{"compound": "ZrNi4As2", "space_group": "P42/mnm", "method": "r2SCAN+rVV10", "average volume per atom [Å³/atom]": 13.0}
{"compound": "Y2Au2In", "space_group": "P4/mbm", "method": "r²SCAN", "computed band gap E_g [eV]": 0.00}
{"compound": "Lu2Te3", "space_group": "Fddd", "method": "r2SCAN+rVV10", "E_f [eV atom⁻¹]": -1.55}
{"compound": "Sc4Ge2C", "space_group": "I4/mmm", "method": "r²SCAN", "shear modulus of elasticity [GPa]": 68, "Young's modulus (Y) [GPa]": 166}
{"compound": "MnGa7Mo8O32", "space_group": "Fmm2", "method": "r2SCAN+U", "magnetization M [Bohr magnetons per atom]": 0.00}
{"compound": "Fe5Pt", "space_group": "Cmmm", "method": "r²SCAN", "density ρ [g/cm^3]": 10.47, "energy relative to the most stable decomposition products [meV atom⁻¹]": -6, "cohesive energy (E_coh) [eV atom⁻¹]": 4.99, "DOS at the Fermi level [per eV per atom]": 0.38}
{"compound": "Ti4PdZn", "space_group": "P4/mmm", "method": "r2SCAN+rVV10", "elongation of the Wulff shape": 1, "flatness of the Wulff construction": 1.105, "surface area fraction of the dominant form on the equilibrium crystal shape [%]": 33, "Wulff-shape surface energy Σγ_hkl A_hkl/ΣA_hkl [J m-2]": 2.30, "energy of formation of a 5 nm nanocrystal [eV atom⁻¹]": -0.040, "degree of sphericity of the equilibrium crystal habit": 0.96}
{"compound": "BeCdSn2P4", "space_group": "I-4", "method": "r2SCAN+rVV10", "E_f [eV atom⁻¹]": -0.21}
{"compound": "UPd2Si2 (102) surface", "space_group": "I4/mmm", "method": "r²SCAN", "surface formation energy [J m-2]": 1.52}
{"compound": "SrCu2O3", "space_group": "Cmmm", "method": "r2SCAN+U", "shear modulus of elasticity [GPa]": 52, "Young's modulus (Y) [GPa]": 134}
{"compound": "LiHf3N4", "space_group": "I4/mmm", "method": "r²SCAN", "average volume per atom [Å³/atom]": 11.1}
{"compound": "Ra7Mn6O19", "space_group": "C2/m", "method": "r²SCAN", "B_0 [GPa]": 106}